Calculated properties

| Formula | Symmetry | Method | Result | experiment |
|---|---|---|---|---|
| C14H12ClIN2O3 | P-1 | r²SCAN+rVV10 | average C Bader charge 0.33 e; average H Bader charge 0.16 e; average O Bader charge -1.24 e; average N Bader charge -1.34 e; average I Bader charge 0.13 e; average Cl Bader charge -0.26 e | - |
| quartz-type BAsO4 | - | r²SCAN shifted to the HSE06 gap | photon energy hν at the 1 per micron onset of direct absorption 6.94 eV; computed absorption onset relative to the band gap 0.37 eV; photon energy hν at the 10 per micron onset of direct absorption 7.43 eV; optical absorption coefficient for vertical transitions at a wavelength of 589 nm 0.00 per μm; η_max of an ideal 0.5 μm thick solar cell (direct transitions only) 0.0 % | - |
| Al3ZnCa4 | Pmm2 | DFT-r2SCAN | mean atoms-in-molecules (AIM) basin volume for Ca 16.6 Å3; mean atoms-in-molecules (AIM) basin volume for Zn 37.0 Å3; mean atoms-in-molecules (AIM) basin volume for Al 37.7 Å3 | - |
| Eu3WO9B | P63 | r²SCAN shifted to the HSE06 gap | static refractive index n(0) 2.06; ε∞ 4.23; refractive index at 589 nm 2.13; static electronic birefringence 0.024; Δn(589 nm) 0.018; constringence 17 | - |
| InAsO4 | I41/amd | DFT-r2SCAN | elastic constant C11 235 GPa; elastic constant C12 58.1 GPa; elastic constant C13 122 GPa; elastic constant C33 367 GPa; elastic constant C44 65.9 GPa; elastic constant C66 26.2 GPa | - |
| ThMgIr2H6 | R-3m | DFT-r2SCAN | VB1–VB2 splitting 0.00 eV | - |
| AlZn7 | P-6m2 | DFT-r2SCAN | free-carrier plasma energy without interband screening 7.98 eV; smallest eigenvalue of the unscreened plasma frequency tensor 6.84 eV; energy of the lowest plasmon mode 12.91 eV; −ε′/ε″ (633 nm) 0.56; total solar absorptance of an opaque surface 22 %; visible transmittance T_vis at a film thickness of 10 nm 5 % | - |
| Rh6Fe2B | Fm-3m | DFT-r2SCAN | n(Fe 3d) per atom summed over filled states 6.3; occupied Fe 3d band center relative to the Fermi level -3.94 eV; n(Rh 4d) per atom summed over filled states 8.3; occupied Rh 4d band center relative to the Fermi level -2.96 eV; n(B 2p) per atom summed over filled states 2.4; occupied B 2p band center relative to the Fermi level -5.35 eV | - |
| AuRhBaSb2 | P4/nmm | r²SCAN+rVV10 | density of states at the Fermi level 0.41 per eV per atom | - |
| GaIr3Y2 | P63/mmc | DFT-r2SCAN | total DOS at the Fermi energy calculated with SOC 0.51 per eV per atom | - |
| NpCeNa2S4 | P2/m | DFT-r2SCAN | n(Ce 5d) per atom summed over filled states 1.7; n(Ce 4f) per atom summed over filled states 1.2; centroid of the occupied Ce 4f PDOS (E_VBM = 0) -0.28 eV; n(Np 6d) per atom summed over filled states 1.9; n(Np 5f) per atom summed over filled states 4.2; centroid of the occupied Np 5f PDOS (E_VBM = 0) -0.76 eV | - |
| Co2S3 | P-31c | DFT-r2SCAN | formation energy from the elements -0.5 eV atom⁻¹ | Co2S3 (phase not stated): formation enthalpy -51 kcal/mol, or -0.442 eV/atom (298 K) |